Simulation summary

Crystal & Symmetry & Case & Method & Remark & Result \\
\hline
Pt2AuAg & P2/m & +1.8% shear strain between [010] and [001] & PBEsol & doubtful & average electron speed at the Fermi level 6.230 10⁵ m/s \\
tetragonal Ni2 Pt1 Si6 & I4/mmm & pressure: 4.5 GPa & PBE & - & density of states N(E) averaged over approximately EF ± 0.2 eV 0.281 states/eV per atom \\
MnCoB8 & P2/m & +1.5% biaxial strain in the (001) plane & PBE & - & a-axis length 4.681 Å; lattice constant b 2.993 Å; cell length c 5.285 Å; calculated density 4.493 g/cc; average distance from each atom to its closest neighbor 1.779 Å; shortest center-to-vertex distance in the Mn coordination polyhedron 2.017 Å \\
monoclinic Ni1 Pd2 Pt5 Si8 & Pm & -1.2% uniaxial strain parallel to [010] & PBE & - & calculated E_gap 0.00 eV \\
RbGaF4 & I-4m2 & - & LDA & - & C33 42.93 GPa; C44 20.78 GPa; orientationally averaged effective hole mass (harmonic average) 3.883 m_0 \\
trigonal Al1 As3 In2 & P3m1 & -1.2% uniaxial strain parallel to [11-20] & PBEsol & - & volume 26.1 Å3/atom \\
Si2CN4 & Aea2 & +2.4% biaxial strain in the (001) plane, other dimensions held & WC & - & calculated direct band gap 4.230 eV \\
wurtzite SiGe & P63mc & +2.4% uniaxial strain along [11-20] & Tersoff (force field) & - & softest optical mode frequency at q = 0 (negative if unstable) 122.9 1/cm \\
tetragonal Ge & P4_32_12 & +0.75% uniaxial strain parallel to [110] & Tersoff (force field) & - & elastic strain energy 0.253 meV atom⁻¹; longitudinal stress in uniaxial tension (+) or compression (−) 0.487 GPa \\
tetragonal C1 Cd4 Cl4 & I4/mmm & - & SevenNet-l3i5 (machine-learned potential) & - & G_Hill 9.75 GPa; VRH Young's modulus 27.74 GPa; C11 74.99 GPa; C12 69.90 GPa; C13 42.15 GPa; C33 86.17 GPa \\
ZrRu3C & Pm-3m & at 2 GPa & PET-OMat-S (machine-learned potential) & - & volume 13.6 Å3/atom \\
PtPdTe2S2 & P2/m & - & WC & doubtful: it includes the strain energy of another functional's geometry & enthalpy of formation -0.34 eV per atom \\
ScMoN3 & P4mm & - & PET-OMat-S (machine-learned potential) & without LO-TO splitting & highest optical phonon frequency at Γ 904 1/cm \\
monoclinic ordered Na0.5Li0.5Ge & C2/c & - & PET-OMat-S (machine-learned potential) & - & volume 26.6 Å3/atom \\
Al2NP & P3m1 & at 15 GPa & PBEsol & - & calculated E_gap 0.00 eV \\
trigonal ordered Cd0.5Zn0.5Se & P3m1 & - & PET-MAD-S 1.6 (machine-learned potential) & - & softest optical mode frequency at q = 0 (negative if unstable) 43.79 1/cm \\
trigonal C2 Cl1 Sc3 & P-3m1 & - & r2SCAN & - & softest optical mode frequency at q = 0 (negative if unstable) 111.8 1/cm \\
hexagonal Al1 Cu1 & P-6m2 & +2.4% biaxial strain parallel to (0001), zero out-of-plane strain & LDA & without LO-TO splitting & highest optical phonon frequency at Γ 299 1/cm \\
Se1 Sn1 & - & two-dimensional (2D) nanosheet & WC & doubtful & average electron effective mass 0.12 m_0 \\
tetragonal Fe1 Sn2 & P4/mmm & - & RPBE & - & magnetic moment per atom 0.60 μB per atom \\
Ti2IrPtSi4 & Pm & +1% uniaxial strain along [010] & PBE & - & largest Ti–ligand distance in the first coordination shell 2.791 Å; mean transverse normal strain -0.321 % \\
hexagonal Mo1 Re1 S2 Se2 & P-6m2 & pressure: 6 GPa & LDA & doubtful: the cells may be in different spin or electronic states, so their differences needn't come from the stated change & DOS(EF) 0.719 states/eV per atom \\
tetragonal B1 C2 Sc2 & I4/mmm & - & SevenNet-0 (machine-learned potential) & - & volume 11.9 Å3/atom \\
trigonal C4 Si2 Ta1 V5 & P-3m1 & - & PET-OMat-S (machine-learned potential) & - & enthalpy of formation -0.56 eV per atom \\